[r²SCAN+rVV10] HfF4 (100) surface, ligand transfer F* + SiHCl(CH3)2 → Cl* + SiHF(CH3)2, which hands Cl to a top Hf atom (originally bonded to 6 F), 1.52 nm² surface cell: chlorine-hafnium distance in the transition-state geometry, for the bond that forms = 2.47 Å, silicon-fluorine distance in the transition-state geometry, for the bond that forms = 2.08 Å, silicon-chlorine distance in the transition-state geometry, for the bond that breaks = 2.54 Å, fluorine-hafnium distance in the transition-state geometry, for the bond that breaks = 2.03 Å, minimum possible magnitude of the TS imaginary frequency = 201 1/cm